Computed values

With HSE06, we obtain for the point defect N_O in zircon-type yttrium vanadate a transition level above valence band (+3/+2) of 0.69 eV, a transition level below conduction band (+3/+2) of 3.88 eV, a transition level above valence band (0/-1) of 2.25 eV and a transition level below conduction band (0/-1) of 2.33 eV.

Calculations on the (010) Se₉V₂ surface in #15 (terminated by 3 Se, with 2 Se beneath, from the bulk band edges) with r2SCAN+rVV10 yield an ionization potential of 5.2 eV.

Calculations on the (S_O + v_O) complex in monoclinic hafnium(IV) oxide in #14 with HSE06 (remark: a level of S_O–v_O may be missing; shallow levels aren't counted) yield a lowest stable charge of -2 e.

With r2SCAN with HSE06 band edges, we obtain for Hf on Y's site in Y4Hf3O12 in P-1 (site 2i at 0.11 0.13 0.4) a unpaired electrons (charge +1) of 0.00, a unpaired electrons (charge 0) of 1 and a unpaired electrons (charge -1) of 0.00.

With r2SCAN, we obtain for the (112̄1) CrSi2-type niobium digermanide surface (NbGe₂-terminated, with NbGe₂ and NbGe₂ beneath) a tensile surface stress averaged over directions of 1.2 N/m.

In the lab, BaMnS2 (SrZnO2 type, Pnma) shows a density of 4.11 g/cm³ (pycnometry). With r2SCAN+rVV10, we obtain for BaMnS₂ in #63 an energy above hull of 0.0 meV/atom, a cohesive energy of 4.78 eV/atom and a density of 4.27 g/cm³.

Calculations on the point defect As_S in AgPS in #62 with r2SCAN with HSE06 band edges yield a unpaired electrons (charge +1) of 0.00, a unpaired electrons (charge 0) of 1 and a unpaired electrons (charge -1) of 0.00.

Calculations on the (101̄1) GaIn₃O₆ surface in #148 (terminated by a half-occupied layer of Ga, with O beneath, from the bulk band edges) with HSE06 yield an ionization potential of 7.8 eV.

With r2SCAN+rVV10, we obtain for the (010) PSSe₃Y surface in #2 (terminated by a half-occupied layer of S, with Y beneath) a filled surface states above valence top of 0.10 eV and a tensile surface stress averaged over directions of -0.2 N/m.

Calculations on Zr on Si's site next to a vacancy of O in α-quartz SiO2 in P3221 with HSE06 (remark: Zr_Si–v_O(+2) may not be converged) yield a binding energy (positive if they attract) (Fermi level at the valence band's top) of 1.74 eV.

With r2SCAN, we obtain for the (210) face of sillimanite (Al₂O₅Si) (terminated by a half-occupied layer of AlO, with a half-occupied layer of O, a half-occupied layer of O, a half-occupied layer of SiO₂, a half-occupied layer of Al, a half-occupied layer of SiO₂, a half-occupied layer of O, a half-occupied layer of O, AlO, Al, a half-occupied layer of AlO and O beneath) a surface energy of 1.4 J/m².

Calculations on the point defect B_Ge in type-II clathrate germanium (8a (0.12, 0.12, 0.12), allowed μi giving the lowest defect ΔHf) with r2SCAN with HSE06 band edges yield a formation energy with Fermi level at valence band top (charge 0) of 1.94 eV and a formation energy with Fermi level at valence band top (charge -1) of 2.01 eV.